Compound, System, Theory, Remark, Average high-frequency dielectric constant ε∞
tetragonal (P42/nmc) Hf0.5Zr0.5O2 with Gd on 6.25% of the cation sites and compensating vacancies on 1.56% of the O sites, "clamped to the polar phase's (111) plane at +2% biaxial strain, in its own lowest orientation, one quasi-random Hf15Zr15Gd2O63 cell", DFT (LDA), "not checked against measurements; the tetragonal cell is distorted, and is tetragonal only on average", 5.25